First-principles data

Compound & Space group & Functional & Remark & net magnetization [Bohr magnetons per atom] \\
\hline
CuAlTe2 & P-4m2 & r2SCAN+rVV10 & - & 0.00 \\
LaCuSbAs & P4/nmm & PBEsol & - & 0.00 \\
LaLuGe & P4/nmm & r2SCAN+rVV10 & the magnetic order is undecided & 0.50 \\
TlScF4 & C2/c & r2SCAN+rVV10 & - & 0.00 \\
PdPtGe & Pnma & r2SCAN & - & 0.00 \\
La2Sn2O7 & Fd-3m & r2SCAN & - & 0.00 \\
Th(HPO3)2 & P-3m1 & r2SCAN+rVV10 & - & 0.00 \\
RhCu6Au & Immm & r2SCAN & - & 0.00 \\